First-principles data

Formula; Space group; Case; Method; Remark; Result; measured
VCoIrSi₃; R3m; superlattice with a 1 + 1 repeat; DFT (r2SCAN); -; volume per atom 14 Å^3/atom; -
Pb2H2O2ClBr; P3m1; -; SCAN; -; "directional harmonic mean hole mass ⟨1/mh*⟩⁻¹ 1.748 mₑ; optical transition energy (median) 6.251 eV"; -
Ag₂SnAsSe₂S₂; P1; superlattice with a 2 + 2 repeat; optB88-vdW; doubtful: it includes the strain energy of another functional's geometry; E_form -0.2 eV atom⁻¹; -
RbGaS₂; Ama2; -; DFT (r2SCAN); -; E_form -1.2 eV atom⁻¹; -
Mg2Cd4S4TeSe; Cm; -; MACE-MPA-0 (machine-learned potential); -; E_form -0.8 eV atom⁻¹; -
RbAlS₂; Ama2; -; HSEsol; -; theoretical energy band gap 4.1 eV; -
MnFePtNi₃; Pmmm; superlattice with a 1 + 1 repeat; DFT (r2SCAN); -; "average DOS within approximately ±0.4 eV of the Fermi level 0.800 states/eV per atom; spin polarization near EF -51.80 %; max. atomic spin moment ms 3.627 μ_B"; -
3R-NbS2; R3m; -; HSE06+D3(BJ); -; E_form -1.3 eV atom⁻¹; NbS2 (phase not stated): formation enthalpy = -356 kJ/mol (298.15 K)
KNaCd₂Bi₂; P3̄m1; -; DFT (PBEsol); -; volume per atom 31 Å^3/atom; -
Zn₄SeTe₃; R3m; -; DFT (PBEsol); -; K0 53 GPa; -
Zr₂Mn₂Zn₆CuHg; R3m; superlattice with a 1 + 1 repeat; DFT (PBEsol); -; "ρ_calc 8.830 g/cm3; mean nearest-neighbour (NN) spacing 2.596 Å; unit-cell parameter a 4.992 Å; c-axis length 24.81 Å; Cu–neighbour distance averaged over the 6 closest atoms 2.422 Å; Hg–neighbour distance averaged over the 6 closest atoms 2.618 Å"; -
IrIn₂Sn₂; Aea2; superlattice with a 1 + 1 repeat; DFT (LDA); doubtful: it includes the strain energy of another functional's geometry; E_form -0.2 eV atom⁻¹; -